| Crystal | Case | Theory | Result |
|---|---|---|---|
| zinc-blende cadmium sulfide | interstitial O (O<sub>i</sub>) | DD-RSH-CAM | distance from the O atom to its nearest neighbour, S (charge +1) 1.52 Å; distance from the O atom to its nearest neighbour, S (charge 0) 1.59 Å; distance from the O atom to its nearest neighbour, Cd (charge -2) 2.18 Å |
| 2H-molybdenum disulfide | interstitial O (O<sub>i</sub>) | DD-RSH-CAM | distance from the O atom to its nearest neighbour, S (charge 0) 1.45 Å |